Computed values

cubic Zn<sub>2</sub>V<sub>3</sub>N(110) surface (space group P4<sub>1</sub>32, #213) by DFT (r2SCAN) => E<sub>surf</sub> 2.58 J m⁻²